- aqueous [Pb(C2O4)(H2O)2], distorted seesaw, singlet, ligand bound by 2 carboxyl O; ligand, in any protonation state: oxalate: B3LYP-D4/C-PCM with no outer waters shortest Pb–O(carboxyl) bond length 2.362 Å, length of the longest lead–carboxyl oxygen bond 2.417 Å, min. Pb–water bond length 2.503 Å, greatest lead–oxygen bond length to an aqua ligand 2.648 Å
- reaction Ru(C6H6)(tmm)(g) + 10 HCOOH(g) → Ru(s) + 20 CO(g) + 16 H2(g), tmm: trimethylenemethane: RPBE//rev-vdW-DF2 (remark: this method missed its lab check, putting depositions too far uphill) reaction energy (electronic) 19.61 eV, ΔG at 200 °C with each gas at 1 bar -1.17 eV, ΔG at 300 °C with each gas at 1 bar -4.63 eV, ΔG at 400 °C with each gas at 1 bar -8.12 eV
- gas-phase reaction MoMe6 + H2O → MoMe5(OH) + CH4: CCSD(T)//PBE0-D3(BJ) (remark: not checked against measurements) heat of reaction at 298 K (ΔH, negative if exothermic) -125.0 kJ mol⁻¹
- interstitial H in amorphous Ga-Zn oxide (Ga:Zn = 1:1), 162-atom sample no. 8, Fermi level at the conduction band minimum, against ½H2: r²SCAN (remark: a learned potential made the glass; not checked against measurements) formation energy E^f[X^q] of the lowest-energy site, q = +1 -0.69 eV, formation energy at the most stable site in charge state -1 (hydride only at charge -1) 0.63 eV, defect formation energy at the lowest-energy site (q = -1, OH beside two trapped electrons) 0.84 eV
- interstitial H in amorphous In-Ga-Zn oxide (In:Ga:Zn = 3:2:1): HSE06 (relaxed in HSE06) (remark: a learned potential made the glass; not checked against measurements; only 14 of 32 sites gave a value; in r2SCAN it would probably ionise first at some sites; a larger cell would probably lower r2SCAN's barrier at some sites) σ_sites of the minimum single-hop barrier for H moving from a metal to a hydroxyl, q = -1 0.28 eV
- unsupported 8-cation-layer (101) slab cleaved from ferroelectric o-ZrO2 (Pca21), polar axis c, 1×2 cell, with 1 × (F⁻ added on the positive face and O replaced by F on the negative face) per 74 Å² cell: r²SCAN+rVV10 (remark: not checked against measurements) mean bond length of F bound to 1 cation (at the polarization's negative face) 1.92 Å, mean Bader charge of F bound to 1 cation (at the polarization's negative face) -0.71 e, ⟨dM–O⟩ for μ_2-O at the negative polar surface 2.01 Å, Bader charge averaged over O atoms bound to 2 cations on the face with negative polarization charge -1.25 e, ⟨dM–O⟩ for μ_3-O at the negative polar surface 2.13 Å, Bader charge averaged over O atoms bound to 3 cations on the face with negative polarization charge -1.32 e
- hydroxylated monoclinic HfO2(-111), with 2.3 terminal OH and 2.3 bridging OH per nm², reaction O-Hf(C5H5)(NMe2)2* + O3 → O-Hf(NMe2)2(C5H5O3)* (oxidant's insertion; following O-H* + HfCp(NMe2)3 → O-Hf(C5H5)(NMe2)2* + HNMe2; the grafted Hf is bonded to two O of the surface), 1.31 nm² cell: transition-state theory on RPBE//r²SCAN+rVV10 (remark: not checked against measurements; a barrierless path may exist; one determinant describes ozone poorly) base-10 logarithm of the per-site rate (s⁻¹, per free site) of barrier crossing from the gas at 1 Torr and 100 °C -5.1, base-10 logarithm of the per-site rate (s⁻¹, per free site) of barrier crossing from the gas at 1 Torr and 200 °C -3.7, base-10 logarithm of the per-site rate (s⁻¹, per free site) of barrier crossing from the gas at 1 Torr and 300 °C -2.7, base-10 logarithm of the per-site rate (s⁻¹, per free site) of barrier crossing from the gas at 1 Torr and 400 °C -2.0
- α-cristobalite SiO2(101) with 4.9 single silanols per nm², reaction O-H* + P(NMe2)3 → O-P(NMe2)2* + HNMe2 (first ligand exchange), 1.63 nm² cell: RPBE//r²SCAN+rVV10 (remark: r2SCAN+rVV10 missed its lab check on barriers) activation energy with respect to the adsorbed reactant 1.20 eV, ΔE‡ measured from the infinitely separated reactants 1.28 eV, Eb,rev from an intermediate state 1.37 eV, Ea,overall incl. desorption (largest energy increase from any state to a later one) 1.28 eV
- C (Fd-3m), Au on C's site, neutral, 3 unpaired electrons: HSE06 (partly with r²SCAN force constants) + T-matrix (remark: not checked against measurements; leaves out scattering by the defect's spin or reorientation; from a small supercell, whose images affect the defect strongly) resonance frequency for phonon scattering 4.5 THz
- parallel-stacked bilayer BN (Ab Bc registry), under a vertical pressure of 0.5 GPa, sites lettered from the bottom, anions in capitals: HSE06 on r²SCAN+rVV10 geometries (remark: not checked against measurements; the conduction edge is a shallow state that may depend on the vacuum's width) Γ-point CB edge position vs. top vacuum level -0.744 eV, layer 1 character of the conduction-band minimum (bottom layer = 1) 42 %, layer 2 character of the conduction-band minimum (bottom layer = 1) 58 %
- one tantalum atom on an unsupported, defect-free monolayer of 1T-PtS2, at the transition state for passing through: r²SCAN+rVV10 deformation energy of the sheet 7.93 eV
- bare Mo(110), C atom (bonded to H and 2 C, and to Mo of the surface; C-C 1.44 to 1.47 Å, C-surface Mo 2.46 Å) of intact adsorbed thiophene, coverage 0.89 per nm²: r²SCAN ΔSCF on r²SCAN+rVV10 geometries (remark: its lab check passed, but had no case like this; at best metastable, as a reacted form is lower) C 1s binding energy (referenced to the Fermi level, calibrated to one measured line) 284.59 eV
- (3NH2 + NH3)/AlN(0001) with one adsorbate on each top-layer Al, surface Al atom (bonded to 3 N, and to Cl of the adsorbate; 2.0 Å below the adsorbate-free surface's top heavy atom) beside reacted SiCl4 (split into Cl3H2NSi (with NH2 from the slab, with no bond to the surface) and Cl (on Al)), coverage 1.00 per nm²: r²SCAN+rVV10 (remark: the slab has an unscreened polarization field; other products may be lower) aluminum–nitrogen bond length 1.87 Å, Al–Cl(ads) bond length 2.22 Å
- bare TiN(100), reaction Hf(NMe2)4 → C8H23HfN4* + H* (by C-H scission, on the surface's metal atoms; Hf(NMe2)4 = tetrakis(dimethylamido)hafnium) at a full inhibitor layer of butanal (bound by butanal → C4H7O* + ½ H2; 5.6 per nm²), less one molecule per cell,, 1.78 nm² cell: optB88-vdW//r²SCAN+rVV10 (remark: not checked against measurements) adsorbed-product state energy with respect to the isolated reactants 1.33 eV
- model structure 2 for the SiO2-on-Si(110) system, O atom (bonded to 2 Si at 1.61 to 1.62 Å with an angle of 122°; 3.3 Å from the defect's centre; 0.5 Å into the amorphous SiO2 from the interface) at a Si dangling bond (backed by three Si, a centre of the Pb family) (charge 0; spin moment 1 μB; 2.2 Å into the Si from the interface) in a stack: PBEsol ΔSCF on HSE06 geometries (remark: atoms' shifts narrowly missed their lab check; one small model of the interface; the mean of any spin-split line) EB(O 1s, with defect) − EB(O 1s, same atom without defect) -0.05 eV
- ruthenium film strained to the in-plane lattice constant of bare TaC(100): r²SCAN+rVV10 (remark: this method missed its lab check on wetting) incremental formation energy per atom of layer 1 vs. unstrained bulk metal (negative values indicate wetting) 1.11 eV, layer-resolved formation energy per atom, ML 2, relative to unstrained bulk metal 0.47 eV, layer-resolved formation energy per atom, ML 3, relative to unstrained bulk metal 0.28 eV, difference in surface energy between the 1 ML-covered and clean substrate, film atoms referenced to the bulk metal 1.80 J/m^2, binding energy per atom of the first monolayer relative to free atoms (positive = bound) 5.56 eV